Computed values

- BaMnS₄Y (No. 11), neutral Mn-on-Y antisite, 28-atom cell, from the pure elements: HSE06 (remark: doubtful: it includes the strain energy of another functional's geometry) ΔE_f 4.52 eV
- Hg₆SeTe₅ (No. 3), neutral vacancy on the Te sublattice (site 1 of 3), 24-atom cell, from the pure elements: WC (remark: doubtful: it includes the strain energy of another functional's geometry) ΔE_f 2.64 eV
- PPd₈Si₂ (No. 2), neutral C interstitial, 33-atom cell, from the pure elements: PET-OMat-S (machine-learned potential) ΔE_f 2.53 eV
- B₆Ba (No. 221), neutral B interstitial, 28-atom cell, B-rich: PET-OMat-S (machine-learned potential) ΔE_f 3.62 eV